Simulation summary

formula & symmetry & case & theory & result \\
\hline
monoclinic Fe$_{4}$MoNb$_{3}$Ti$_{4}$ & P2/m & - & r²SCAN & density of states within about 0.4 eV of the Fermi energy 0.875 states/eV per atom \\
tetragonal ZnNiPtTi & I-4m2 & Hf substituting for Ti (HfTi), sublattice concentration 1/8 & HSEsol & density of states within about 0.4 eV of the Fermi energy 0.228 states/eV per atom \\
trigonal PtCaP & P-3m1 & neutral P monovacancy (VP), 54-site supercell & HSE & density of states within about 0.4 eV of the Fermi energy 0.433 states/eV per atom \\
orthorhombic Al$_{10}$NiCo$_{3}$Ti$_{2}$ & Amm2 & - & r²SCAN+rVV10 & density of states within about 0.4 eV of the Fermi energy 0.413 states/eV per atom; excess enthalpy over a mechanical mixture of I4/mmm TiNi$_{2}$Al$_{5}$ and I4/mmm TiCo$_{2}$Al$_{5}$ 0.514 meV per atom \\
cubic AlRu$_{2}$Nb & Fm-3m & Cu substituting for Al (CuAl), sublattice concentration 1/8 & r²SCAN+rVV10 & density of states within about 0.4 eV of the Fermi energy 0.373 states/eV per atom \\
monoclinic Zn$_{5}$Pd$_{6}$Fe & C2/m & - & BEEF-vdW & density of states within about 0.4 eV of the Fermi energy 0.408 states/eV per atom; spin polarization around the Fermi energy -40.97 %; largest local magnetic moment (spin contribution) 3.060 μ_B \\
tetragonal InPd$_{2}$Pt & P4/mmm & - & r²SCAN & density of states within about 0.4 eV of the Fermi energy 0.725 states/eV per atom \\
trigonal PtSeTe & P-3m1 & neutral Pt monovacancy (VPt) (next to 3 Se and 3 Te), 36-site supercell & r²SCAN+D3(BJ) & density of states within about 0.4 eV of the Fermi energy 0.340 states/eV per atom \\
cubic InZr$_{3}$B & Pm-3m & neutral B monovacancy (VB), 35-site supercell & HSE & density of states within about 0.4 eV of the Fermi energy 0.552 states/eV per atom \\
cubic Fe$_{4}$LaSr$_{3}$O$_{12}$ & Im-3m & neutral N interstitial (N$_\text{i}$), 40-site supercell & r²SCAN & density of states within about 0.4 eV of the Fermi energy 0.219 states/eV per atom; spin polarization around the Fermi energy -32.71 %; largest local magnetic moment (spin contribution) 3.659 μ_B \\
triclinic Mo$_{13}$W$_{2}$ & P-1 & neutral Mo monovacancy (VMo) (site 6 of 7), 30-site supercell & HSE & density of states within about 0.4 eV of the Fermi energy 0.480 states/eV per atom \\
HfTi2TaN4 & P3m1 & Nb substituting for Ta (site 2 of 2), 16.7% Nb & r²SCAN & density of states within about 0.4 eV of the Fermi energy 0.365 states/eV per atom \\